Task: estimate the HSE12s result for the orthorhombic TaNb2Mo3 (010) surface (Amm2) (film thickness 9.6 Å) (remark: doubtful: it includes the strain energy of another functional's geometry).
Answer: surface energy 3.35 J m-2

Task: estimate the GGA-PBEsol result for the orthorhombic ordered CsCuS0.5Se0.5 (010) surface (Amm2) (film thickness 10.7 Å).
Answer: surface energy 0.26 J m-2

Q: What does LDA (VWN) give for the tetragonal MnSi2 (001) surface (I4/mmm) (film thickness 7.3 Å) (remark: doubtful: it includes the strain energy of another functional's geometry)?
A: The surface energy is 2.39 J m-2.

Task: estimate the SOGGA result for the trigonal PbMn2Cl6 (10-11) surface (P-31m) (film thickness 12.4 Å) (remark: doubtful: it includes the strain energy of another functional's geometry).
Answer: surface energy 0.19 J m-2

Task: estimate the DFT-LDA result for the rhombohedral InSbSe2 (10-10) surface (R-3m) (film thickness 9.6 Å) (remark: doubtful: it includes the strain energy of another functional's geometry).
Answer: surface energy 0.46 J m-2

Task: estimate the r²SCAN result for the triclinic Ti5Mo (110) surface (P-1) (film thickness 10.5 Å).
Answer: surface energy 2.40 J m-2

Task: estimate the HSE result for the cubic PtNiAl2 (110) surface (Fm-3m) (film thickness 8.4 Å) (remark: doubtful: it includes the strain energy of another functional's geometry).
Answer: surface energy 1.38 J m-2

Q: What does PET-OMAD-S (machine-learned potential) give for the orthorhombic Zr2ZnIn (110) surface (Pmmm) (film thickness 5.0 Å)?
A: The surface energy is 1.49 J m-2.

Q: What does r²SCAN give for the (11-20) surface of La3Bi2Te (P-3m1) (9.2 Å film)?
A: The surface energy is 0.89 J m-2.

Task: estimate the GGA-PBEsol result for the (100) surface of BaCoO3 (Cmcm) (5.7 Å film) (remark: doubtful).
Answer: surface energy 0.61 J m-2

Task: estimate the mBEEF result for the (100) surface of Mg2AgGaSe4 (I-42m) (8.9 Å film) (remark: doubtful: it includes the strain energy of another functional's geometry).
Answer: surface energy 0.70 J m-2

Q: What does r2SCAN+rVV10 give for the monoclinic ordered PbS0.2Te0.8 (010) surface (C2/m) (film thickness 4.5 Å)?
A: The surface energy is 0.33 J m-2.

Q: What does GGA-PBEsol give for the tetragonal YNbAsO (100) surface (P4/nmm) (film thickness 5.9 Å)?
A: The surface energy is 1.73 J m-2.

Task: estimate the PET-OMat-S (machine-learned potential) result for the rhombohedral ordered In0.2Ga0.8P0.2Sb0.8 (11-20) surface (R3m) (film thickness 4.3 Å).
Answer: surface energy 0.31 J m-2

Task: estimate the PET-OMat-S (machine-learned potential) result for the tetragonal Pt2Ni3 (110) surface (I4/mmm) (film thickness 5.7 Å).
Answer: surface energy 2.14 J m-2

Task: estimate the r²SCAN result for the tetragonal Fe4Ni5 (100) surface (I4/mmm) (film thickness 15.0 Å).
Answer: surface energy 2.59 J m-2